Sr2Ga3 (space group C2/c), Al-for-Ga substitution (site 3 of 3), 1 out of 18 by MACE-MPA-0 (machine-learned potential) → substitution energy 0.47 eV
Pb7S3Se4 (space group Cm), Cl substituting for Se (site 1 of 4), 1 in 12 by r²SCAN → substitution energy -0.19 eV
Cd6Te5Se (space group Cm) by r²SCAN → atomic volume 34.2 A^3/atom
LaPt4Au8 (space group I4/mmm) by r²SCAN+SOC → ΔH_f -0.30 eV atom⁻¹
A15 Ti3Pt by mBEEF → N(E) within ~0.4 eV of E_F 1.208 states/eV per atom
Ta2NbSi2 (space group P4/mbm), Mn substituting for Nb, 1 in 6 by r²SCAN → lattice constant a 6.675 angstrom, unit-cell edge length c 3.505 angstrom, doped-site bond distance d_avg, averaged over the 4 nearest neighbours 2.582 angstrom, relative change in mean atomic volume -0.773 %
Sr5Bi3 (space group P63/mcm), Pb substituting for Bi, 1 in 12 by HSE → N(E) within ~0.4 eV of E_F 0.227 states/eV per atom
Ni2CuAl2 (space group R3m), (11-20)-oriented surface, film 5.3 angstroms in thickness by LDA → N(E) within ~0.2 eV of E_F 0.616 states/eV per atom
monoclinic MgWO4, Lu-for-W substitution, 1 out of 8 by HSE (remark: doubtful: two programs disagree under PBEsol) → substitution energy 4.38 eV
Au4Cu4Ge (space group I4/mmm) by r²SCAN → atomic volume 15.0 A^3/atom
CdHgS2 (space group I-42d), (110) surface, 4.1 Å film by TASK → ionisation energy 5.92 eV
CuRhSiS4 (space group Imma), neutral missing Rh atom, 56-atom cell, μ_i = μ_i(pure element) by GGA-PBEsol → energy of formation 3.87 eV